compound & system & theory & remark & new C–Cu bond length in the product [Å] \\
\hline
CuCl2(001) & ligand transfer Cl* + Al(CH3)3 → CH3* + AlCl(CH3)2, which hands CH3 to a top Cu atom (originally bonded to 4 Cl), 1.67 nm² cell & r2SCAN+rVV10 & a lower magnetic state may exist; its electronic state is in doubt & 1.96 \\